Task: estimate the rev-vdW-DF2//r2SCAN+rVV10 result for the reaction [C2H5O]* + HfCl4 → Cl* + [C2H5O]HfCl3 at a full inhibitor layer of ethanol (bound by EtOH → C2H5O* + ½ H2; 5.4 per nm²), less one molecule per cell, on clean Co(0001) (1.47 nm² cell) (remark: not checked against measurements; other bonds change too; the reference layer relaxed to a lower form).
Answer: reaction energy (from the separated reactants to the adsorbed products) -1.58 eV and reaction energy (from the separated reactants to the separated products) -0.89 eV

Task: estimate the scalar-relativistic ωB97M-V result for the isolated neutral Cd–Re diatomic system (lowest electronic state found, relative to the separate atoms) (remark: not checked against measurements; lacks spin-orbit coupling, which matters here).
Answer: interaction energy (1.1 Å apart) 171.7 eV, interaction energy (1.2 Å apart) 112.2 eV, interaction energy (1.3 Å apart) 74.66 eV, interaction energy (1.4 Å apart) 50.58 eV, interaction energy (1.5 Å apart) 34.78 eV and interaction energy (1.6 Å apart) 23.91 eV

Task: estimate the harmonic transition-state theory on rev-vdW-DF2 result for the reaction SiBrCl2* → SiCl2* + Br* on Si-terminated Mo5Si3(110) (remark: this method missed its lab check on barriers).
Answer: log10 of the forward rate constant in s⁻¹ (200 °C) 10.5, log10 of the forward rate constant in s⁻¹ (300 °C) 10.9, log10 of the forward rate constant in s⁻¹ (400 °C) 11.1 and log10 of the backward rate constant in s⁻¹ (300 °C, per site at unit coverages) 1.9

Q: What does DFT (r2SCAN) give for a freestanding 1.53-nm-diameter nanowire oriented along the [110] direction of IrAl (Pm-3m, no. 221) (58 atoms per repeat, as Al29Ir29) (remark: magnetic here, unlike the bulk, perhaps spuriously)?
A: The mean change in bond length on relaxing from the ideal cut is -0.9 % and the largest distance between nuclei across the wire is 14.3 Å.

Task: estimate the RPBE-D3//r2SCAN+rVV10 result for 2,2,6,6-tetramethyl-3,5-heptanedione (enol) adsorbed on amorphous SiO2 with 4.1 OH per nm² (coverage 0.34 per nm², intact) (remark: the same calculation in r2SCAN+rVV10 missed its lab check; one small patch, and a learned potential made the glass; the surface is metastable, as it has a lower form).
Answer: adsorption energy (negative if bound) -1.17 eV

Task: estimate the CCSD(T)//ωB97X-D3(BJ) result for gaseous TaF4Cl (name: chlorotetrafluorotantalum) (remark: not checked against measurements).
Answer: vertical ionization energy 13.05 eV, adiabatic ionization energy 11.33 eV, vertical electron affinity 0.87 eV, adiabatic electron affinity 1.50 eV and anion vertical detachment energy 2.16 eV

Task: estimate the one-shot HSE06 on r2SCAN+rVV10 orbitals and geometries result for a self-supporting (101)-cut sheet of tetragonal anatase (I41/amd) TiO2 made up of 4 layers of cations (in-plane lattice relaxed, with areas as cut, bare) (remark: not checked against measurements).
Answer: surface energy (mean of both faces) 0.55 J/m2

Q: What does r2SCAN+rVV10//rev-vdW-DF2 give for the reaction Hdmap* → dmap* + H* on Ni/Si-terminated NiSi(010) (axes b < a < c) (Hdmap: 1-dimethylamino-2-propanol, dmap: 1-dimethylamino-2-propoxide) (remark: the same calculation in rev-vdW-DF2 missed its lab check)?
A: The activation barrier from the adsorbed reactant is 0.01 eV and the energy of the transition state relative to the gas-phase reactant is -1.65 eV.

Task: estimate the r2SCAN+rVV10 result for the reaction Hf(NMe2)4 → C8H23HfN4* + H* (by C-H scission; Hf(NMe2)4 = tetrakis(dimethylamido)hafnium) at a full inhibitor layer of chlorotrimethylsilane (bound by SiMe3Cl → SiC3H9* + Cl*; 2.0 per nm²), less one molecule per cell, on clean W(110) (1.48 nm² cell) (remark: not checked against measurements; the inhibitors move aside, over an unknown barrier).
Answer: reaction energy (from the separated reactants to the adsorbed products) -2.84 eV

Task: estimate the DFT (r2SCAN) result for an O atom (bonded to 1 In and 3 Zn; 3.56 Å from the defect) at interstitial H (charge -1; as a hydroxyl; nearest metals Ga at 2.4 Å, Zn at 2.5 Å, In at 3.1 Å, Ga at 3.4 Å and Zn at 3.7 Å) in amorphous In-Ga-Zn oxide (In:Ga:Zn = 1:3:2) (remark: not checked against measurements; a learned potential made the glass; it may ionize in a larger cell; metals trap two of the electrons, and in HSE06 such forms are almost never as stable as charge +1; without the cell's charged background, about 0.2 eV higher per unit of positive charge; with the core hole its sign may differ).
Answer: initial-state O 1s binding-energy shift (relative to its element's mean in the defect-free film) -0.21 eV and initial-state O 1s binding-energy shift (relative to the same atom without the defect) 0.02 eV

Q: What does RPBE ΔSCF on r2SCAN+rVV10 geometries give for a surface Ru atom (bonded to 9 Ru, and to F of the adsorbate; 1.2 Å below the adsorbate-free surface's top heavy atom) beside intact adsorbed ClF3 on O-precovered Ru(0001) (0.25 ML, hcp sites, 2×2) (coverage 0.99 per nm²) (remark: its lab check passed, but had no case like this; partly dissociated, with a bond stretched by over 18%; at best metastable, as a reacted form is lower)?
A: The core-level Ru 3d5/2 binding energy (from the Fermi level, calibrated to one measured line) is 279.85 eV and the core-level Ru 3d5/2 binding-energy shift (relative to the substrate's own line) is -0.15 eV.

Q: What does DFT (r2SCAN) give for the Σ67 (337)[1-10] symmetric tilt grain boundary in diamond-cubic C (remark: not checked against measurements; a lower structure may exist)?
A: The grain boundary energy is 3.333 J/m² and the excess volume per area is 0.36 Å.

Task: estimate the HISS + transition-state theory with r2SCAN prefactors result for oxygen vacancy (V_O) in amorphous gallium zinc oxide with Ga:Zn = 2:1 (168-atom sample no. 2) (remark: a learned potential made the glass; not checked against measurements).
Answer: log10 of the defect's diffusivity in cm²/s (charge +2, at 100 °C) -27.1, log10 of the defect's diffusivity in cm²/s (charge +2, at 200 °C) -21.3, log10 of the defect's diffusivity in cm²/s (charge +2, at 300 °C) -17.6 and log10 of the defect's diffusivity in cm²/s (charge +2, at 400 °C) -14.9

Task: estimate the HSE06 on r2SCAN geometries result for an extra Rb atom in amorphous Si3N4 (charge +1, Fermi level at mid-gap, mean over cells' lowest sites) (remark: not checked against measurements; a learned potential made the glass; the guest binds to a flaw of the glass in some cells; the glass settled further in some cells).
Answer: solution energy (against a free Rb atom) -0.74 eV

Task: estimate the r2SCAN + one-dimensional multiphonon theory with HSE06 coupling result for interstitial F (F(i)) in wurtzite gallium nitride (P63mc, no. 186) (net spin 1 μB at charge 0 and 0 μB at charge -1) (remark: one charge is never the lowest (negative U); from an extrapolated curve; other routes probably dominate; such values missed their lab check badly, and real capture can be far faster).
Answer: direct multiphonon capture cross-section at 300 K (hole capture at charge -1) 9.6e-22 cm²

Q: What does transition-state theory on r2SCAN-D4//PBE0-D3(BJ) give for the gas-phase reaction B(OiPr)3 + H2S → B(OiPr)2(SH) + iPrOH (remark: not checked against measurements; the barrier from the reactants' complex may be much higher)?
A: The log10 of the rate per molecule in s⁻¹ under 100 Pa of the co-reactant (200 °C) is -9.0, the log10 of the rate per molecule in s⁻¹ under 100 Pa of the co-reactant (300 °C) is -7.1 and the log10 of the rate per molecule in s⁻¹ under 100 Pa of the co-reactant (400 °C) is -5.7.